First-principles data

When atomic H adsorbed on clean Cu(110) (coverage 0.93 per nm²) is calculated with RPBE, the d_min(H_ads-Cu_surf) is 1.66 Å.